Computed values

Crystal, System, Theory, Remark, "log10(net TOF / s⁻¹) at 150 °C, without competing reactions", "log10(net TOF / s⁻¹) at 250 °C, without competing reactions", "log10(net TOF / s⁻¹) at 350 °C, without competing reactions"
amorphous SiO2 with 4.1 OH per nm², "reaction O-[C3H9Si]* + Ru(acac)3 → O-Ru(acac)2* + [C3H9Si]acac (Ru(acac)3 = tris(acetylacetonato)ruthenium) at a full inhibitor layer of (dimethylamino)trimethylsilane (bound by SiMe3(NMe2) + H* → SiC3H9* + C2H7N; 2.8 per nm²), 1.45 nm² cell, gas at 10 Pa", transition-state theory on r²SCAN+rVV10, "not checked against measurements; crowded by its periodic images; from a constrained structure, not a true saddle; one patch of a glass that a learned potential made; the final products' energy is unknown; the slab has a lower form; with estimated vibrations", -44.9, -37.3, -32.1